{"formula": "solid Mg(thd)2(tmeda)", "case": "molecular crystal, space group P21/c, 4 formula units per primitive cell, an ordered model of a disordered crystal", "xc": "rev-vdW-DF2", "average Mg-O bond distance [Å]": 2.026, "average Mg-N bond distance [Å]": 2.286, "shortest intermolecular d(H···H) [Å]": 2.24, "minimum intermolecular C–H distance [Å]": 2.85, "shortest intermolecular d(C···C) [Å]": 3.52}